DFT results

Compound; Case; Functional; Remark; O 1s XPS peak position on a Fermi-referenced binding-energy scale calibrated with one measured line [eV]
fully oxygen-covered TiN(111), with the O adatoms extending the N sublattice and a third of them carrying H; "surface O atom (bonded to 3 Ti; accepting an H bond from N; 0.1 Å below the adsorbate-free surface's top heavy atom) beside reacted HNMe2 (turned into C2H8N (with H from the slab, with no bond to the surface)), θ = 1.08 nm⁻²"; r2SCAN ΔSCF on r2SCAN+rVV10 geometries; "its lab check passed, but had no case like this; an idealized termination; other products may be lower; the hole is probably overscreened in this small cell"; 530.38